DFT results

We ran HSE06 on MgIn₂GeN₄ in I4̄2m, tetragonal and found that its net magnetization is 0.00 μ_B/atom. When ordered Mg₀.₅Zn₀.₅Al in Cmcm, orthorhombic is calculated with r2SCAN, the net magnetization is 0.00 μ_B/atom. When BaBe₃O₄ in P6̄2c, hexagonal is calculated with HSE06, the net magnetization is 0.00 μ_B/atom. We ran r2SCAN on Mn2Ni in I4/mmm and found that its net magnetization is 0.00 μ_B/atom. When Sr₃Lu₄O₉ in R3, rhombohedral is calculated with r2SCAN, the net magnetization is 0.00 μ_B/atom. When Ag₃TiSe₄ in P4̄3m, cubic is calculated with r2SCAN, the net magnetization is 0.00 μ_B/atom. When Hf₃Co₄Si₄ in Immm, orthorhombic is calculated with r2SCAN, the net magnetization is 0.17 μ_B/atom. When Zn5Se4S in I-4 is calculated with HSE06, the net magnetization is 0.00 μ_B/atom.